{"formula": "InCrF4", "sg": "No. 123", "xc": "r2SCAN", "me* [m₀]": 1.12}
{"formula": "Ba2BiNbO6", "sg": "No. 148", "xc": "r2SCAN", "me* [m₀]": 0.62}